When Li₄Ti₄Pt₄AlGa₃ in I4mm, No. 107 is calculated with r²SCAN (remark: doubtful: the cell and its end members may not have kept one structure), the mixing energy relative to LiTiPtGa and LiTiPtAl in the P4/nmm structure is 1.155 meV atom⁻¹.